Computed values

formula  symmetry  system  theory  remark  result
CaCu5-type SrCu5  -  -  DFT-PBE  -  density of states within about 0.4 eV of the Fermi level 0.421 states/eV per atom
Hf2TiC3  P-3m1  Mn atom occupying a Ti lattice site, 1 in every 4 substituted  DFT (LDA)  -  density of states within about 0.4 eV of the Fermi level 0.197 states/eV per atom; spin polarisation near the Fermi level -2.83 %; net spin moment of the cell 2.559 μB; largest spin moment on one atom 2.274 μB
L10 PdPt  P4/mmm  -  WC  doubtful  density of states within about 0.4 eV of the Fermi level 1.523 states/eV per atom
Hf2ZrTa3N6  P3m1  neutral Hf vacancy (site 2 of 2), 48-atom cell  DFT-r2SCAN  -  density of states within about 0.4 eV of the Fermi level 0.240 states/eV per atom
Li2FeNiO4  I-4m2  neutral Li vacancy defect (site 1 of 2), 32-site supercell  DFT-r2SCAN  doubtful  density of states within about 0.4 eV of the Fermi level 0.345 states/eV per atom; spin polarisation near the Fermi level -5.45 %; net spin moment of the cell 17.21 μB
PtZn  C2/m  -  DFT-PBEsol  -  density of states within about 0.4 eV of the Fermi level 0.230 states/eV per atom
Nb3VO8  Immm  -  DFT (LDA)  -  density of states within about 0.4 eV of the Fermi level 0.517 states/eV per atom; spin polarisation near the Fermi level 17.38 %; largest spin moment on one atom 1.389 μB
TaWS2Se2  P3m1  Sb substituting for Se (next to 3 Ta), 25% Sb  DFT-r2SCAN  -  density of states within about 0.4 eV of the Fermi level 0.284 states/eV per atom
Heusler LiPd2Ga  -  -  DFT-PBE  doubtful  density of states within about 0.4 eV of the Fermi level 0.362 states/eV per atom
In3Al3N4P2  P3m1  -  DFT (LDA)  -  density of states within about 0.4 eV of the Fermi level 0.089 states/eV per atom
TiSnSe4  Pmn21  -  rVV10  -  density of states within about 0.4 eV of the Fermi level 0.401 states/eV per atom
NbSeTe  P3m1  -  DFT (LDA)  doubtful  density of states within about 0.4 eV of the Fermi level 0.753 states/eV per atom